Calculated properties

transition-state theory on r2SCAN+rVV10 gives the reaction N-H* + HfCl4 → N-HfCl3* + HCl (first ligand exchange) on GaN(10-10), with one NH2 on each top Ga and one H on each top N (0.99 nm² cell) (remark: this method missed its lab check on barriers; a higher saddle may lie on the way; the products lie above the transition state) a log k (base 10, s⁻¹) referenced to the adsorbed state, T = 100 °C of 0.2, a log k (base 10, s⁻¹) referenced to the adsorbed state, T = 200 °C of 2.7, a log k (base 10, s⁻¹) referenced to the adsorbed state, T = 300 °C of 4.4 and a log k (base 10, s⁻¹) referenced to the adsorbed state, T = 400 °C of 5.6. transition-state theory on r2SCAN+rVV10 gives the etch step (*Si)SiF3 + HF(g) + NH3(g) → *SiH + NH3(g) + SiF4(g) (HF breaking the last Si-Si back bond, with NH3 as the proton's relay; once the site has reacted with 2 HF) on Si(100)(2×1)-H, one H atop each dimer atom (1.18 nm² cell) (remark: this method missed its lab check on barriers; a higher saddle may lie on the way) a log10 k (k in s⁻¹) at 25 °C, starting from an intermediate of 3.3, a log10 k (k in s⁻¹) at 250 °C, starting from an intermediate of 7.6 and a log10 k (k in s⁻¹) at 600 °C, starting from an intermediate of 9.9. transition-state theory on HSE06-D3(BJ)//r2SCAN+rVV10 predicts that the reaction N-Hf(NH2)(NEtMe)2* + NH3 → N-Hf(NH2)2(NEtMe)* + HNEtMe (co-reactant's ligand exchange; following N-H* + Hf(NEtMe)4 → N-Hf(NEtMe)3* + HNEtMe and then N-Hf(NEtMe)3* + NH3 → N-Hf(NH2)(NEtMe)2* + HNEtMe; the grafted Hf is bonded to one NH and one NH2 of the surface) on β-Si₃N₄(0001), surface coverage 6.0 NH₂ nm⁻² and 6.0 NH nm⁻² (1.50 nm² cell) (remark: r2SCAN+rVV10 missed its lab check on barriers; the products lie above the transition state) has a log k (base 10, s⁻¹) referenced to the adsorbed state, T = 300 °C of 5.9 and a log k (base 10, s⁻¹) referenced to the adsorbed state, T = 400 °C of 6.9. transition-state theory on RPBE//r2SCAN+rVV10 gives the etch step (*C)2SiF2 + HF(g) + H2O(g) → (*C)SiF3 + *CH + H2O(g) (HF breaking the Si-C back bond, with H2O as the proton's relay; once the site has reacted with 1 HF) on H-covered 4H-SiC(0001) with one adatom bound to each topmost Si (0.98 nm² cell) (remark: r2SCAN+rVV10 missed its lab check on barriers; on the hexagonally stacked one of this polytype's two terraces) a decadic logarithm of the barrier-crossing rate constant in s⁻¹ from the adsorbed state at 25 °C of -39.6 and a decadic logarithm of the barrier-crossing rate constant in s⁻¹ from the adsorbed state at 250 °C of -18.3. transition-state theory on r2SCAN+rVV10 predicts that the reaction MoO2Cl2 → MoO2Cl* + Cl* (dissociative adsorption) on bare Cu(100) (1.01 nm² cell) (remark: this method missed its lab check on barriers) has a log k (base 10, s⁻¹) referenced to the adsorbed state, T = 100 °C of 11.0, a log k (base 10, s⁻¹) referenced to the adsorbed state, T = 200 °C of 11.3, a log k (base 10, s⁻¹) referenced to the adsorbed state, T = 300 °C of 11.6 and a log k (base 10, s⁻¹) referenced to the adsorbed state, T = 400 °C of 11.7. transition-state theory on rev-vdW-DF2//r2SCAN+rVV10 predicts that the reaction SiH3CH3(g) → SiH2CH3* + H* (dissociative adsorption) at the two atoms of one dimer (bare Ge and bare Ge) on otherwise H-covered Si(001) with a (2×1) reconstruction (2.36 nm² cell) (remark: r2SCAN+rVV10 missed its lab check on barriers) has a log k (base 10, s⁻¹) referenced to the adsorbed state, T = 800 °C of 9.2 and a log k (base 10, s⁻¹) referenced to the adsorbed state, T = 1000 °C of 9.7. transition-state theory on rev-vdW-DF2//r2SCAN+rVV10 predicts that the reaction O-Hf(MeCp)2(OMe)* → O-HfH(MeCp)2* + H2C=O (β-hydride elimination; following O-H* + Hf(MeCp)2Me(OMe) → O-Hf(MeCp)2(OMe)* + CH4; the grafted Hf is bonded to one O of the surface) on SiO₂(101) surface (α-cristobalite) bearing 4.9 OH/nm² as single silanols (1.63 nm² cell) (remark: not checked against measurements; a lower path may exist) has a log k (base 10, s⁻¹), 100 °C of -20.8, a log k (base 10, s⁻¹), 200 °C of -13.6, a log k (base 10, s⁻¹), 300 °C of -9.0 and a log k (base 10, s⁻¹), 400 °C of -5.7. transition-state theory on rev-vdW-DF2//r2SCAN+rVV10 predicts that the reaction O-H* + O-TiCl3* → (O)2TiCl2* + HCl (later ligand exchange; following O-H* + TiCl4 → O-TiCl3* + HCl; the grafted Ti is bonded to one O and one OH of the surface) on hydroxylated anatase TiO2(001), with 4.7 terminal OH per nm² (1.28 nm² cell) (remark: r2SCAN+rVV10 missed its lab check on barriers) has a log k (base 10, s⁻¹), 100 °C of 9.6, a log k (base 10, s⁻¹), 200 °C of 10.3, a log k (base 10, s⁻¹), 300 °C of 10.8 and a log k (base 10, s⁻¹), 400 °C of 11.1. transition-state theory on rev-vdW-DF2//r2SCAN+rVV10 predicts that the etch step *AlCl + *Cl → AlCl2(g) (the Al is an adatom, and takes Cl from the terrace) on NiAl(110) with 6.5 Cl per nm² on the terrace (0.92 nm² cell) (remark: not checked against measurements; the products lie above the transition state) has a base-10 logarithm of the rate constant over the barrier, in s⁻¹, at 25 °C of 11.3, a base-10 logarithm of the rate constant over the barrier, in s⁻¹, at 250 °C of 11.8 and a base-10 logarithm of the rate constant over the barrier, in s⁻¹, at 600 °C of 12.1. transition-state theory on ωB97M-V//r2SCAN+rVV10 gives the ligand transfer F* + AlCl(CH3)2 → Cl* + AlF(CH3)2, which hands Cl to a top La atom (originally bonded to 9 F) on LaF₃(0001) slab (1.33 nm² cell) (remark: r2SCAN+rVV10 missed its lab check on barriers; a higher saddle may lie on the way; a lower path may exist; the products lie above the transition state; the saddle may be that of another motion) a common logarithm of the elementary-step rate constant in s⁻¹ at 150 °C, referenced to the adsorbed state of 7.4, a common logarithm of the elementary-step rate constant in s⁻¹ at 250 °C, referenced to the adsorbed state of 8.5 and a common logarithm of the elementary-step rate constant in s⁻¹ at 350 °C, referenced to the adsorbed state of 9.3. transition-state theory on r2SCAN+rVV10 predicts that the etch step *Ir + *Br → IrBr(g) (the Ir is an adatom, and takes Br from the terrace) on Ir(111) with 1.0 Br per nm² on its terrace (1.02 nm² cell) (remark: not checked against measurements; the products lie above the transition state) has a base-10 logarithm of the rate constant over the barrier, in s⁻¹, at 25 °C of 9.8, a base-10 logarithm of the rate constant over the barrier, in s⁻¹, at 250 °C of 11.0 and a base-10 logarithm of the rate constant over the barrier, in s⁻¹, at 600 °C of 11.6. transition-state theory on r2SCAN+rVV10 predicts that the reaction TiCl2* → TiCl* + Cl* (further dissociation; following TiCl4 → TiCl3* + Cl* and then TiCl3* → TiCl2* + Cl*; the grafted Ti is bonded to four Ru of the surface) on adsorbate-free Ru(0001) (1.01 nm² cell) (remark: not checked against measurements) has a log k (base 10, s⁻¹), 100 °C of 2.9, a log k (base 10, s⁻¹), 200 °C of 5.0, a log k (base 10, s⁻¹), 300 °C of 6.3 and a log k (base 10, s⁻¹), 400 °C of 7.3.